Calculated properties

Crystal & System & Method & Remark & Adsorption energy of H relative to ½ H2(g) (negative = exothermic) [eV] \\
\hline
atomic hydrogen adsorbed on the silicon-terminated (021) surface of ZrSi2 & c < a < b setting, H coverage 1.6 nm⁻², lowest-energy site & r²SCAN+rVV10 on rescaled rev-vdW-DF2 geometries & the same calculation in rev-vdW-DF2 missed its lab check on pure metals & -0.57 \\